First-principles data

1. Hf₂Si₂O₅N₂ (amorphous), reaction Hf-N + H2 → Hf-H + H-N of one molecule with one Hf-N bond, scission of a representative 2.41 Å bond, with 5 O and 3 N around the attacked hafnium and 2 Si and 2 Hf around the leaving nitrogen, whose other bonds lie 90°, 97° and 129° from it: PBE0-D3(BJ) on r2SCAN+rVV10 geometries (remark: a learned potential made the glass; the attacked bond doesn't fully break; the product is barely a minimum) computed gamma-point energy gap of the simulation cell at the TS geometry 5.01 eV